{"formula": "yttrium orthoniobate", "sg": "Cmcm", "xc": "vdW-DF-C09", "mean electron effective mass [m_e]": 0.90}
{"formula": "ZnCd₂HgS₃Se", "sg": "Pm", "xc": "r2SCAN+SOC", "mean electron effective mass [m_e]": 0.11}
{"formula": "ilmenite-type CaPbO3", "sg": "R-3", "xc": "DFT (LDA)", "mean electron effective mass [m_e]": 0.34}
{"formula": "NaTl₂AlF₆", "sg": "Fm3̄m", "xc": "WC", "mean electron effective mass [m_e]": 0.46}
{"formula": "BaAu2SnO2Se2", "sg": "C2", "xc": "DFT (r2SCAN)", "mean electron effective mass [m_e]": 0.47}
{"formula": "BeZnTe₂", "sg": "P3m1", "xc": "DFT (r2SCAN)", "mean electron effective mass [m_e]": 0.36}
{"formula": "Cs3K2AgSb2", "sg": "R-3m", "xc": "r2SCAN+SOC", "mean electron effective mass [m_e]": 0.21}
{"formula": "Mg2ThS4", "sg": "Cmmm", "xc": "MGGAC", "mean electron effective mass [m_e]": 0.59}
{"formula": "magnesium germanium nitride", "sg": "R3̄m", "xc": "EV93", "mean electron effective mass [m_e]": 0.41}
{"formula": "Ba₂ZrTiN₄", "sg": "I4̄", "xc": "mBJ", "remark": "doubtful", "mean electron effective mass [m_e]": 1.52}
{"formula": "InGeBiS", "sg": "P3m1", "xc": "r2SCAN+D3(BJ)", "mean electron effective mass [m_e]": 0.32}
{"formula": "LiTl₂AlF₆", "sg": "Fm3̄m", "xc": "DFT (r2SCAN)", "mean electron effective mass [m_e]": 0.46}
{"formula": "HfZrGe2O8", "sg": "Cm", "xc": "DFT (r2SCAN)", "mean electron effective mass [m_e]": 0.63}
{"formula": "GaAlB2P4", "sg": "Amm2", "xc": "rSCAN", "remark": "doubtful", "mean electron effective mass [m_e]": 0.45}
{"formula": "Fr₂TlGaCl₆", "sg": "Fm3̄m", "xc": "DFT (r2SCAN)", "mean electron effective mass [m_e]": 0.40}
{"formula": "Al₃PAsSb", "sg": "C222", "xc": "hybrid DFT (HSE06)", "mean electron effective mass [m_e]": 0.24}